First-principles data

r²SCANh run on B1 In1 N4 Sc2 (Cm, No. 8), -0.75% biaxial strain in the (010) plane finished: calculated electronic band gap = 1.8 eV
rSCAN run on potassium strontium orthovanadate (Pnma, No. 62) (remark: doubtful) finished: conduction-band effective mass = 6.05 m_e
PBEsol run on K6BiSbO8 (P2) finished: conduction-band effective mass = 0.52 m_e
HSE06@PBE run on Ge3 N8 Si3 (Pm, No. 6), -0.8% biaxial strain in the (010) plane finished: calculated E_g (direct) = 5.080 eV
PBEsol run on Cd1 O2 Zn1 (Pmc2_1, No. 26), +1.5% biaxial strain in the (010) plane finished: lowest zone-centre optic mode frequency (negative when imaginary) = 58.26 cm⁻¹
PET-MAD-S 1.6 (machine-learned potential) run on Cs1 Pt2 Se3 (R-3m, No. 166), at 4 GPa finished: atomic volume = 25 Å³/atom
HSE06 run on Al1 Hf2 Li1 O6 (P4/mmm, No. 123) finished: calculated electronic band gap = 1.0 eV
r2SCAN run on Mo1 Nb1 Re2 (C2/m, No. 12) finished: near-Fermi-level density of states (DOS, window half-width ≈ 0.2 eV) = 0.686 states/eV per atom, mean Fermi speed = 6.535 10⁵ m/s